DFT results

1. splitting of BHOC(CH3)(CHC(CH3)(O))* on Mo(110) into co-product adsorbates acetylacetonate (acac*) and BH*, acac: acetylacetonate: harmonic transition-state theory on rev-vdW-DF2 (remark: this method missed its lab check on barriers) log₁₀ of the forward rate constant k_f (s⁻¹) at 200 °C 3.4, log₁₀ of the forward rate constant k_f (s⁻¹) at 300 °C 5.1, log₁₀ of the forward rate constant k_f (s⁻¹) at 400 °C 6.2, log10 of the reverse rate coefficient in s⁻¹ per surface site at 300 °C, for unit coverages of the reacting species 3.1
2. surface reaction Ru(cyclo[CCH2CH2CHCHCH2CH2CH])(CH2CHCH2)2_ads → Ru(CH2CHCH2)2_ads + cyclo[CCH2CH2CHCHCH2CH2CH]_ads on Ru(0001): harmonic transition-state theory on RPBE//rev-vdW-DF2 (remark: the barrier may be far too high, as the path may not begin at the reactant's lowest pose) log₁₀ of the forward rate constant k_f (s⁻¹) at 200 °C 4.6, log₁₀ of the forward rate constant k_f (s⁻¹) at 300 °C 6.1, log₁₀ of the forward rate constant k_f (s⁻¹) at 400 °C 7.2, log10 of the reverse rate coefficient in s⁻¹ per surface site at 300 °C, for unit coverages of the reacting species 0.6